Calculated properties

| Compound | System | Method | Remark | ΔE_diss(0 K) [eV] |
|---|---|---|---|---|
| O⁻ + MoOF2 dissociation channel of isolated MoO2F2⁻ | - | ωB97M-V//ωB97X-D3(BJ) | not checked against measurements; unsure, as CCSD(T) disagrees | 6.79 |
| O atom loss from gas-phase WOBr2⁻ to give WBr2⁻ | - | ωB97M-V//ωB97X-D3(BJ) | not checked against measurements; a ground state's spin is unsure | 7.64 |
| F atom loss from gas-phase BHFCl⁻ to give BHCl⁻ | - | ωB97M-V//ωB97X-D3(BJ) | not checked against measurements; the ion is at best metastable | 6.21 |
| reaction Mo(CO)(N2)⁺(g) → Mo(CO)(g) + N2⁺(g) | - | ωB97M-V//ωB97X-D3(BJ) | not checked against measurements; unsure, as CCSD(T) disagrees | 10.58 |
| dissociation of gaseous Ti(SiH3)4⁻ into Ti(SiH3)3⁻ and SiH3 | - | ωB97M-V//ωB97X-D3(BJ) | not checked against measurements; unsure, as CCSD(T) disagrees | 1.96 |
| gas-phase dissociation SiCl3(OSiMe3)⁻ → SiCl3⁻ + OSiMe3 | - | ωB97M-V//ωB97X-D3(BJ) | not checked against measurements | 3.22 |
| dissociation of gaseous PH(NH2)⁻ into PH⁻ and NH2 | - | ωB97M-V//ωB97X-D3(BJ) | not checked against measurements | 2.92 |
| the gas-phase dissociation ScO(OH)⁻ → Sc(OH) + O⁻ | - | ωB97M-V//ωB97X-D3(BJ) | not checked against measurements; spin-contaminated | 5.95 |
| gas-phase dissociation Sn(allyl)Cl3⁺ (rearranged) → SnCl3 + allyl⁺ | - | ωB97M-V//ωB97X-D3(BJ) | not checked against measurements | 1.21 |
| O atom loss from gas-phase SOCl2⁻ to give SCl2⁻ | - | ωB97M-V//ωB97X-D3(BJ) | not checked against measurements | 4.80 |
| gas-phase dissociation Co(acac)3⁺ → Co(acac)2⁺ + acac | acac: acetylacetonato | ωB97M-V//ωB97X-D3(BJ) | not checked against measurements | 2.05 |
| the gas-phase dissociation GaH2Ph⁺ → GaHPh⁺ + H | - | ωB97M-V//ωB97X-D3(BJ) | not checked against measurements | 0.80 |